First-principles data

| Formula | Symmetry | Case | Method | Remark | Result |
|---|---|---|---|---|---|
| Pb3HfZrTiO9 | P3m1, #156 | +1% equibiaxial strain in (0001) | r²SCAN | - | computed direct band gap 3.200 eV |
| Sn2SSe | P4/mmm, #123 | at the lattice parameters of Cd2SSe | SevenNet-0 (machine-learned potential) | - | lowest optical-branch frequency at the BZ center (negative for an imaginary mode) -42.73 cm⁻¹ |
| Cs2RbAsBr6 | Fm-3m, #225 | - | r²SCAN | - | atomic volume 40.2 Å3/atom |
| SnTiN2 | R-3m, #166 | pressure: 15 GPa | PBEsol | doubtful | DOS near EF (about ±0.2 eV) 0.172 states/eV per atom |
| BaSrCuO3 | Imm2 | +1% biaxial strain in the (001) plane | PBE | - | atomic volume 16.6 Å3/atom |
| RbYCr2O6 | P4/mmm | -2.4% uniaxial strain along [100] | PBE | - | atomic volume 11.2 Å3/atom |
| CaCdO2 | P4/mmm, #123 | +2.4% equibiaxial strain in (001) | PET-OMAD-S (machine-learned potential) | - | strain-induced change in total energy 10.29 meV/atom; ⟨σ∥⟩ (tension positive) 4.905 GPa |
| RbOH | P21/m, #11 | +1.6% equibiaxial strain in (001) | PET-OMAD-S (machine-learned potential) | - | strain-induced change in total energy 1.178 meV/atom; ⟨σ∥⟩ (tension positive) 0.709 GPa |
| GaBP2 | P3m1, #156 | [0001] axis strained by +2%, remaining dimensions unchanged | PET-MAD-S 1.6 (machine-learned potential) | - | lowest optical-branch frequency at the BZ center (negative for an imaginary mode) 139.5 cm⁻¹ |
| PtSiCSn | P3m1, #156 | at the lattice parameters of GeSiCSn | vdW-DF2 | - | DOS near EF (about ±0.2 eV) 0.460 states/eV per atom |
| Na3NbS4 | P-43m | - | r²SCAN | - | atomic volume 40.9 Å3/atom |
| MgZnGe2O6 | R3, #146 | - | PBE | - | atomic volume 9.9 Å3/atom |